DFT results

DFT-HSE06 run on SiO2 on Si(001) under 1.5% biaxial tension, Si atom (bonded to 3 Si at 2.41 to 2.52 Å; 1.8 Å from the defect's centre; 8.4 Å into the Si from the interface) at a Si vacancy (charge -1; spin moment 1 μB; 7.6 Å into the Si from the interface) in a stack (remark: one small model of the interface) finished: IAO partial charge on Si in the ground state = 0.06 e
DFT-HSE06 run on HfO2/SiO2 on strained Si0.75Ge0.25(001) lattice-matched in plane to Si, Si atom (bonded to 1 H at 1.48 Å, 2 Si at 2.33 Å and 1 Ge at 2.38 Å; bonded to the added H; 1.6 Å into the Si0.75Ge0.25 from the Si0.75Ge0.25/SiO2 interface at the channel's upper face) at a Si vacancy with added 3 H (charge +1; 2.9 Å into the Si0.75Ge0.25 from the Si0.75Ge0.25/SiO2 interface at the channel's upper face) in a stack (remark: one small model of the interface; the alloy is an ordered stand-in) finished: IAO partial charge on Si in the ground state = 0.05 e